{"compound": "rutile TiO2", "space_group": "P42/mnm", "experimental value": "density = 4.26 g/cm³ (rutile, specific gravity), a = 4.584, c = 2.953 Å (rutile)", "method": "DFT (PBEsol)", "D_calc [g cm⁻³]": 4.281, "mean nearest-neighbour distance [Å]": 1.942, "lattice parameter along the a axis [Å]": 4.591, "c-axis lattice parameter [Å]": 2.939, "minimum distance from Ti to any other atom [Å]": 1.942}
{"compound": "MgSnS2", "space_group": "P-6m2", "method": "rev-vdW-DF2", "D_calc [g cm⁻³]": 2.938, "mean nearest-neighbour distance [Å]": 2.509, "lattice parameter along the a axis [Å]": 4.025, "c-axis lattice parameter [Å]": 16.69, "average nearest-neighbor distance at the 3-coordinate Mg site [Å]": 2.337}
{"compound": "Ta2MoSi6", "space_group": "Immm, no. 71", "method": "DFT (PBE)", "D_calc [g cm⁻³]": 8.015, "mean nearest-neighbour distance [Å]": 2.656, "lattice parameter along the a axis [Å]": 3.262, "length of lattice vector b [Å]": 8.100, "c-axis lattice parameter [Å]": 9.821, "average nearest-neighbor distance at the 10-coordinate Ta site [Å]": 2.694}
{"compound": "CsRbMnCl4", "space_group": "I4mm", "system": "spins alternating (101) planes", "method": "DFT (PBE)", "D_calc [g cm⁻³]": 3.113, "mean nearest-neighbour distance [Å]": 2.795}
{"compound": "ordered In0.25Al0.75As", "space_group": "P-43m, no. 215", "system": "+1.5% uniaxial strain along [001]", "method": "DFT (PBE)", "D_calc [g cm⁻³]": 4.111, "mean nearest-neighbour distance [Å]": 2.517, "minimum distance from In to its nearest neighbors [Å]": 2.641, "longest center-to-vertex distance in the In coordination polyhedron [Å]": 2.641, "⟨ε⊥⟩ [%]": -0.478}
{"compound": "CaAlMn2Bi4", "space_group": "Pmm2, no. 25", "method": "DFT (PBEsol)", "D_calc [g cm⁻³]": 8.518, "mean nearest-neighbour distance [Å]": 2.883, "lattice parameter along the a axis [Å]": 4.411, "length of lattice vector b [Å]": 4.411, "c-axis lattice parameter [Å]": 10.15}
{"compound": "RuIn2", "space_group": "Fddd, no. 70", "method": "DFT (r2SCAN)", "D_calc [g cm⁻³]": 10.01, "mean nearest-neighbour distance [Å]": 2.789, "lattice parameter along the a axis [Å]": 5.218, "length of lattice vector b [Å]": 8.856, "c-axis lattice parameter [Å]": 9.503, "average nearest-neighbor distance at the 10-coordinate In site [Å]": 2.919}
{"compound": "hcp Al", "space_group": "P63/mmc", "experimental value": "Al (phase not stated): density = 2.7 g/cm³ (293 K, cubic)", "method": "DFT (PBEsol)", "D_calc [g cm⁻³]": 2.735, "mean nearest-neighbour distance [Å]": 2.819, "lattice parameter along the a axis [Å]": 2.819, "c-axis lattice parameter [Å]": 4.759, "average nearest-neighbor distance at the 12-coordinate Al site [Å]": 2.851}
{"compound": "Ga3ScO6", "space_group": "R-3, no. 148", "system": "R-3 order with 50% unlike pairs", "method": "DFT (r2SCAN)", "D_calc [g cm⁻³]": 5.728, "mean nearest-neighbour distance [Å]": 1.944, "lattice parameter along the a axis [Å]": 5.067, "c-axis lattice parameter [Å]": 27.39}
{"compound": "MnFeCo6", "space_group": "P4/mmm, no. 123", "method": "DFT (PBEsol)", "remark": "doubtful", "D_calc [g cm⁻³]": 9.265, "mean nearest-neighbour distance [Å]": 2.441, "average nearest-neighbor distance at the 12-coordinate Co site [Å]": 2.450}
{"compound": "ZnSnO2", "space_group": "P4/nmm, no. 129", "method": "rev-vdW-DF2", "remark": "doubtful", "D_calc [g cm⁻³]": 5.936, "c-axis lattice parameter [Å]": 8.009}
{"compound": "Sn2RuTaO6", "space_group": "Pmm2, no. 25", "method": "DFT (PBEsol)", "D_calc [g cm⁻³]": 7.994, "mean nearest-neighbour distance [Å]": 2.023, "lattice parameter along the a axis [Å]": 4.015, "length of lattice vector b [Å]": 7.988, "c-axis lattice parameter [Å]": 3.986, "mean distance between the Sn site and its first-shell neighbors [Å]": 2.236}
{"compound": "Zr4SiGe3", "space_group": "Pmm2", "method": "DFT (PBEsol)", "D_calc [g cm⁻³]": 6.145, "mean nearest-neighbour distance [Å]": 2.742, "lattice parameter along the a axis [Å]": 3.749, "length of lattice vector b [Å]": 6.794, "c-axis lattice parameter [Å]": 6.480, "average nearest-neighbor distance at the 10-coordinate Zr site [Å]": 3.074}
{"compound": "RuCo", "space_group": "R-3m", "method": "DFT (PBE)", "D_calc [g cm⁻³]": 10.66, "mean nearest-neighbour distance [Å]": 2.584, "lattice parameter along the a axis [Å]": 2.621, "c-axis lattice parameter [Å]": 12.56, "average nearest-neighbor distance at the 12-coordinate Ru site [Å]": 2.602}
{"compound": "Sr2TiVO6", "space_group": "P4/mmm, no. 123", "method": "DFT (PBEsol)", "D_calc [g cm⁻³]": 5.364, "mean nearest-neighbour distance [Å]": 2.076, "lattice parameter along the a axis [Å]": 3.852, "c-axis lattice parameter [Å]": 7.721, "average nearest-neighbor distance at the 6-coordinate Ti site [Å]": 1.938}
{"compound": "ε-FeSi", "space_group": "P213", "system": "+0.8% biaxial strain in the (001) plane", "experimental value": "unstrained FeSi (P213): density = 6.1 g/cm³", "method": "DFT (r2SCAN)", "D_calc [g cm⁻³]": 6.453, "mean nearest-neighbour distance [Å]": 2.263, "minimum distance from Si to its nearest neighbors [Å]": 2.263, "longest center-to-vertex distance in the Si coordination polyhedron [Å]": 2.752, "lattice strain perpendicular to the (001) planes [%]": -0.499}
{"compound": "Sc2O3", "space_group": "P4_2/mcm, no. 132", "experimental value": "Sc2O3 (cubic, Ia-3): density = 3.864 g/cm³ (298 K)", "method": "DFT (r2SCAN)", "D_calc [g cm⁻³]": 3.471, "mean nearest-neighbour distance [Å]": 2.092, "lattice parameter along the a axis [Å]": 5.017, "c-axis lattice parameter [Å]": 5.243, "average nearest-neighbor distance at the 6-coordinate Sc site [Å]": 2.149}
{"compound": "MgAl2O4", "space_group": "Pnma, no. 62", "experimental value": "MgAl2O4 (spinel, Fd-3m): density = 3.55 g/cm³ (given as specific gravity)", "method": "DFT (PBE)", "D_calc [g cm⁻³]": 3.632, "mean nearest-neighbour distance [Å]": 1.871, "lattice parameter along the a axis [Å]": 9.215, "length of lattice vector b [Å]": 5.748, "c-axis lattice parameter [Å]": 4.911, "average nearest-neighbor distance at the 4-coordinate Mg site [Å]": 2.004}
{"compound": "LaBa2Cu3O7", "space_group": "Pmmm, no. 47", "experimental value": "a = 3.923, c = 11.782 Å (La-123 structure, X-ray diffraction, on the paper's own axes)", "method": "DFT (PBEsol)", "D_calc [g cm⁻³]": 6.714, "mean nearest-neighbour distance [Å]": 2.103, "lattice parameter along the a axis [Å]": 3.866, "length of lattice vector b [Å]": 3.926, "c-axis lattice parameter [Å]": 11.67, "average nearest-neighbor distance at the 8-coordinate La site [Å]": 2.495}
{"compound": "InPtAgGa", "space_group": "F-43m, no. 216", "method": "DFT (PBEsol)", "D_calc [g cm⁻³]": 11.74, "mean nearest-neighbour distance [Å]": 2.819, "lattice parameter along the a axis [Å]": 6.510, "average nearest-neighbor distance at the 8-coordinate In site [Å]": 2.819}
{"compound": "Cu2AsF", "space_group": "P-4m2, no. 115", "method": "DFT (PBEsol)", "D_calc [g cm⁻³]": 6.270, "mean nearest-neighbour distance [Å]": 2.191, "lattice parameter along the a axis [Å]": 2.942, "c-axis lattice parameter [Å]": 6.764, "average nearest-neighbor distance at the 4-coordinate As site [Å]": 2.347}
{"compound": "NaGaBr4", "space_group": "Cmcm, no. 63", "method": "PBE+D3(BJ)", "D_calc [g cm⁻³]": 3.433, "mean nearest-neighbour distance [Å]": 2.463, "lattice parameter along the a axis [Å]": 10.30, "length of lattice vector b [Å]": 7.472, "c-axis lattice parameter [Å]": 10.37, "average nearest-neighbor distance at the 4-coordinate Ga site [Å]": 2.360}
{"compound": "CdCuAl4O8", "space_group": "F-43m, no. 216", "method": "DFT (PBEsol)", "D_calc [g cm⁻³]": 4.866, "mean nearest-neighbour distance [Å]": 1.938, "lattice parameter along the a axis [Å]": 8.253, "average nearest-neighbor distance at the 4-coordinate Cu site [Å]": 1.999}
{"compound": "ZrSn3S3Se5", "space_group": "P3m1, no. 156", "method": "rev-vdW-DF2", "D_calc [g cm⁻³]": 5.226, "mean nearest-neighbour distance [Å]": 2.665, "lattice parameter along the a axis [Å]": 3.779, "c-axis lattice parameter [Å]": 24.10, "average nearest-neighbor distance at the 6-coordinate Zr site [Å]": 2.646}